Computed values

- IrZnSr2O6 [P-1]: DFT-r2SCAN 3d orbital population per Zn atom (occupied states) 9.9, occupied Zn 3d band center relative to the valence band maximum -5.03 eV, 5d orbital population per Ir atom (occupied states) 6.0, occupied Ir 5d band center relative to the valence band maximum -5.23 eV, 2p orbital population per O atom (occupied states) 5.1, occupied O 2p band center relative to the valence band maximum -2.97 eV
- Ta3Sb2S6 [P6_3/mcm]: DFT-r2SCAN 5d orbital population per Ta atom (occupied states) 4.0, 5s orbital population per Sb atom (occupied states) 1.9, centroid of the occupied Sb 5s PDOS (EF = 0) -8.92 eV, 5p orbital population per Sb atom (occupied states) 2.8, centroid of the occupied Sb 5p PDOS (EF = 0) -2.92 eV, 3p orbital population per S atom (occupied states) 4.5
- SrLa2Ag2Al7 [R-3m]: DFT-r2SCAN 5d orbital population per La atom (occupied states) 2.4, centroid of the occupied La 5d PDOS (EF = 0) -1.94 eV, 4f orbital population per La atom (occupied states) 0.1, centroid of the occupied La 4f PDOS (EF = 0) -1.30 eV, 4d orbital population per Ag atom (occupied states) 9.8, centroid of the occupied Ag 4d PDOS (EF = 0) -5.52 eV
- In6LaSr [Pmm2]: DFT-r2SCAN 5p orbital population per In atom (occupied states) 2.0, centroid of the occupied In 5p PDOS (EF = 0) -2.81 eV
- PdTe2Se2 [C2/m]: r²SCAN+rVV10 4d orbital population per Pd atom (occupied states) 9.1, centroid of the occupied Pd 4d PDOS (EF = 0) -3.91 eV, 5s orbital population per Te atom (occupied states) 1.9, centroid of the occupied Te 5s PDOS (EF = 0) -11.66 eV, 5p orbital population per Te atom (occupied states) 3.8, centroid of the occupied Te 5p PDOS (EF = 0) -3.56 eV
- C2H4Cl2HgN4 [P2_1/c]: r²SCAN+rVV10 1s orbital population per H atom (occupied states) 0.6, occupied H 1s band center relative to the valence band maximum -5.28 eV, 3p orbital population per Cl atom (occupied states) 5.6, occupied Cl 3p band center relative to the valence band maximum -1.52 eV
- AuPtLa [Imm2]: DFT-r2SCAN 5d orbital population per Au atom (occupied states) 9.6, centroid of the occupied Au 5d PDOS (EF = 0) -4.72 eV
- CrPtGeO6 [P4_2nm]: DFT-r2SCAN 5d orbital population per Pt atom (occupied states) 7.5, occupied Pt 5d band center relative to the valence band maximum -4.40 eV, 3d orbital population per Cr atom (occupied states) 4.0, occupied Cr 3d band center relative to the valence band maximum -3.24 eV, 4s orbital population per Ge atom (occupied states) 0.6, occupied Ge 4s band center relative to the valence band maximum -8.87 eV